| Compound | Space group | Functional | Result |
|---|---|---|---|
| Cd1 Se3 Zn2 | No. 9 | r2SCAN+rVV10 | electron effective mass m_n* (density of states) 0.12 m_e; conduction band effective density of states N_c at 300 K 1e+18 per cm³; spacing of the two lowest CBs 1.31 eV; hole effective mass m_p* 0.71 m_e; m*_DOS,h 1.7 m_e; VB effective density of states at 300 K 5.5e+19 per cm³ |
| Ba2 Cs2 Np1 O6 | No. 12 | DFT (r2SCAN) | m(Np) 1.04 μB |
| ZnFe2(AsO4)2(OH)2 | P21/c | r2SCAN+U | zz component of the H electric-field-gradient tensor in its principal axis system 3.59 ×10²¹ V/m²; asymmetry parameter η of the H EFG tensor 0.06; unsigned quadrupole coupling constant (QCC) of H 0.248 MHz; maximum hydrogen nuclear quadrupole resonance (NQR) frequency 0.189 MHz; zz component of the As electric-field-gradient tensor in its principal axis system -2.07 ×10²¹ V/m²; asymmetry parameter η of the As EFG tensor 0.12 |
| Co1 Sn1 V6 | No. 200 | DFT (r2SCAN) | V 3d PDOS per atom integrated over occupied states 4.0; occupied V 3d band center relative to the Fermi level -1.65 eV; Co 3d PDOS per atom integrated over occupied states 7.7; occupied Co 3d band center relative to the Fermi level -2.49 eV; Sn 5s PDOS per atom integrated over occupied states 1.3; occupied Sn 5s band center relative to the Fermi level -8.94 eV |
| H5 N1 O7 Se2 V1 | No. 11 | hybrid DFT (HSE06) | largest sphere-integrated V moment magnitude 0.72 μB |
| S3 Sc2 | No. 12 | DFT (r2SCAN) | Sc 3d PDOS per atom integrated over occupied states 1.6; S 3p PDOS per atom integrated over occupied states 4.8; VBM-referenced center of mass of the occupied S 3p partial DOS -2.22 eV |
| Al9 Ca1 Mn3 | No. 12 | DFT (r2SCAN) | largest spin magnetic moment in an atom-centered sphere 2.83 μB |
| Pd5 Rh1 | No. 123 | DFT (r2SCAN) | CIELAB lightness 88; a* 1; yellowness (b*) 2; CIELAB chroma 2 |
| Sc5NpN6 | C2/m | DFT (r2SCAN) | N 2p PDOS per atom integrated over occupied states 4.1; occupied N 2p band center relative to the Fermi level -3.83 eV |
| C2 Hf3 O1 | No. 12 | DFT (r2SCAN) | imaginary part of the dielectric constant due to interband transitions at 3 eV 4.6; imaginary part of the dielectric constant due to interband transitions at 5 eV 7.0 |
| Al3 Ga2 Zn3 | No. 71 | DFT (r2SCAN) | R at λ = 450 nm 89 %; R at λ = 550 nm 88 %; R at λ = 633 nm 84 %; R at λ = 650 nm 84 % |
| Bi6 Ga1 Nb3 O18 | No. 1 | DFT (r2SCAN) | elastic stiffness constant C24 -8.1 GPa; elastic stiffness constant C25 -5.0 GPa; elastic stiffness constant C26 1.2 GPa; elastic stiffness constant C34 -6.3 GPa; elastic stiffness constant C35 3.8 GPa; elastic stiffness constant C36 5.3 GPa |